Computed values

fluorinated (-111) facet of m-HfO₂ (θ_F = 18.3 nm⁻²), surface F atom (bonded to 2 Hf; 0.2 Å below the adsorbate-free surface's top heavy atom) beside intact adsorbed ZrCp(NMe2)3, coverage 0.76 per nm²
functional: r2SCAN ΔSCF on r2SCAN+rVV10 geometries
remark: its lab check passed, but had no case like this; the surface is metastable, as it has a lower form; partly dissociated, with a bond stretched by over 18%; a bond of the surface opens
BE(F 1s) relative to E_vac of the surface prior to adsorption (single-line experimental calibration): 692.58 eV